Calculated properties

Hf15N16 (P-3m1)
functional: r²SCAN+rVV10
bulk modulus B: 264 GPa